Simulation summary

PET-MAD-S 1.6 (machine-learned potential) predicts that the (001) surface of Zr2TaGe6 [C222] (13.9 Å film) has a surface energy of 1.45 J/m².

DFT (LDA) gives the (100) surface of NiTi [P21/m] (8.4 Å film) (remark: doubtful: it includes the strain energy of another functional's geometry) a surface energy of 2.44 J/m².

DFT (r2SCAN) predicts that the (001) surface of ordered PbSe$_{0.8}$Te$_{0.2}$ [#71] (film 10.9 angstroms in thickness) has a surface energy of 0.47 J/m².

PET-OMat-S (machine-learned potential) gives the (001) surface of TaTi4C5 [I4/m] (4.3 Å film) a surface energy of 1.67 J/m².

DFT (r2SCAN) predicts that the (11-20) surface of BaSr2Cu [R-3m] (6.5 Å film) has a surface energy of 0.47 J/m².

SCAN+rVV10 gives the (110) surface of TiPt intermetallic [#123] (film 17.7 angstroms in thickness) (remark: doubtful: it includes the strain energy of another functional's geometry) a surface energy of 2.69 J/m².

DFT-PBEsol gives the (11$\bar{2}$0) surface of BaPtBi intermetallic [#194] (film 7.0 angstroms in thickness) a surface energy of 0.80 J/m².

hybrid DFT (HSE06) predicts that the (010) surface of Hf2NbVN4 [Cm] (7.8 Å film) (remark: doubtful: it includes the strain energy of another functional's geometry) has a surface energy of 2.70 J/m².

DFT (r2SCAN) predicts that the (110) surface of IrNi$_{3}$CuAl$_{5}$ intermetallic [#99] (film 8.2 angstroms in thickness) has a surface energy of 1.70 J/m².

hybrid DFT (HSE06) predicts that the (10$\bar{1}$1) surface of BRbS$_{2}$ [#167] (film 11.2 angstroms in thickness) has a surface energy of 0.14 J/m².

hybrid DFT (HSE06) predicts that the (0001) surface of NiSnSb [R-3m] (14.1 Å film) (remark: doubtful: it includes the strain energy of another functional's geometry) has a surface energy of 0.44 J/m².

DFT (r2SCAN) predicts that the (110) surface of IrNiCu$_{2}$ intermetallic [#99] (film 7.4 angstroms in thickness) has a surface energy of 2.29 J/m².

DFT (r2SCAN) gives the (10$\bar{1}$0) surface of Pb$_{2}$S$_{2}$SeSn [#164] (film 10.9 angstroms in thickness) a surface energy of 0.30 J/m².

HISS predicts that the (010) surface of Ga$_{2}$In$_{3}$P$_{4}$Sb [#8] (film 8.2 angstroms in thickness) (remark: doubtful: it includes the strain energy of another functional's geometry) has a surface energy of 0.71 J/m².

MACE-MPA-0 (machine-learned potential) gives the (11$\bar{2}$0) surface of NiPtBi$_{2}$ intermetallic [#164] (film 8.5 angstroms in thickness) a surface energy of 0.64 J/m².

DFT (r2SCAN) predicts that the (001) surface of V$_{8}$Mo$_{4}$Cr intermetallic [#12] (film 9.1 angstroms in thickness) has a surface energy of 3.18 J/m².

DFT-PBEsol gives the (110) surface of AsGaInSb [#17] (film 8.6 angstroms in thickness) a surface energy of 0.47 J/m².

r2SCAN+D3(BJ)-ATM+SOC gives the (0001) surface of D024 Pt$_{3}$Ti [#194] (film 15.7 angstroms in thickness) a surface energy of 2.23 J/m².

hybrid DFT (HSE06) predicts that the (010) surface of BrLiO$_{2}$Po [#11] (film 8.2 angstroms in thickness) has a surface energy of 0.33 J/m².

DFT (r2SCAN) predicts that the (001) surface of β-antimony trioxide (film 5.4 angstroms in thickness) has a surface energy of 0.72 J/m².

PET-MAD-S 1.6 (machine-learned potential) gives the (11$\bar{2}$0) surface of ordered Zr$_{0.5}$Ti$_{0.5}$As [#186] (film 9.2 angstroms in thickness) a surface energy of 1.56 J/m².

MS1 gives the (100) surface of LaAu$_{2}$GaSn intermetallic [#129] (film 6.8 angstroms in thickness) (remark: doubtful: it includes the strain energy of another functional's geometry) a surface energy of 1.04 J/m².

DFT-PBEsol predicts that the (110) surface of ordered TiIn$_{0.5}$Al$_{0.5}$ [#123] (film 8.1 angstroms in thickness) has a surface energy of 1.60 J/m².

DFT (r2SCAN) gives the (11$\bar{2}$0) surface of AsBaSb [#156] (film 12.0 angstroms in thickness) a surface energy of 0.26 J/m².

SCAN+rVV10 gives the (100) surface of Zr$_{2}$Rh$_{2}$Ag intermetallic [#127] (film 11.2 angstroms in thickness) (remark: doubtful: it includes the strain energy of another functional's geometry) a surface energy of 2.17 J/m².

DFT-PBEsol gives the (10$\bar{1}$0) surface of V$_{5}$Cr intermetallic [#194] (film 8.5 angstroms in thickness) a surface energy of 2.80 J/m².

PET-OMAD-S (machine-learned potential) predicts that the (100) surface of NbW4 [C2/m] (13.0 Å film) has a surface energy of 3.62 J/m².

r2SCAN+SOC predicts that the (100) surface of YPt$_{5}$Al$_{2}$ intermetallic [#139] (film 4.1 angstroms in thickness) (remark: doubtful: it includes the strain energy of another functional's geometry) has a surface energy of 1.74 J/m².

WC gives the (111) surface of iron arsenide (Fe$_{3}$As) [#221] (film 8.3 angstroms in thickness) (remark: doubtful: it includes the strain energy of another functional's geometry) a surface energy of 1.37 J/m².

DFT (LDA) gives the (11$\bar{2}$0) surface of Cl$_{2}$IK$_{3}$ [#164] (film 4.6 angstroms in thickness) (remark: doubtful: it includes the strain energy of another functional's geometry) a surface energy of 0.25 J/m².

DFT-PBEsol gives the (100) surface of TaNb2Mo5 [I4/mmm] (11.2 Å film) a surface energy of 2.97 J/m².

r2SCAN+D3(BJ) gives the (010) surface of CdHg4S2Se3 [Imm2] (8.5 Å film) (remark: doubtful: it includes the strain energy of another functional's geometry) a surface energy of 0.34 J/m².